{"formula": "MnGa2O4", "sg": "C2/m", "case": "(110) surface, 11.5 Å film", "xc": "r²SCAN", "remark": "not the ground state", "specific surface energy [J m⁻²]": 1.07}
{"formula": "Pt3Al", "sg": "P4/mbm", "case": "Rh substituting for Pt (site 3 of 3), 1 in 24", "xc": "GGA-PBEsol", "DOS within ~0.4 eV of EF [states/eV per atom]": 0.568}
{"formula": "orthorhombic Mg-Rh-In compound MgRh2In", "sg": "Cmcm", "xc": "SevenNet-0 (machine-learned potential)", "Debye temperature derived from elastic moduli [K]": 299.1}
{"formula": "cubic Ba2IrO6 (barium iridium oxide)", "sg": "Fm-3m", "xc": "HSE", "remark": "doubtful: it includes the strain energy of another functional's geometry", "E_form [eV per atom]": -1.39}